Simulation summary

| Formula | Symmetry | Case | Functional | Result |
|---|---|---|---|---|
| MgCdSeTe | R3m, #160 | - | DFT-PBEsol | energy of formation -0.75 eV per atom |
| InGaAl2P4 | Pmm2, #25 | neutral aluminum self-interstitial, vs. pure elements, 64 atoms/cell | MACE-MPA-0 (machine-learned potential) | defect formation energy 1.93 eV |
| Nb2W | - | (001) film, about 10 Å thick | DFT-PBEsol | calculated band gap 0.00 eV |
| VCr2Mn | I4/mmm, #139 | (100) face, 8.0 Å thick film | hybrid DFT (HSE06) | work function 4.92 eV |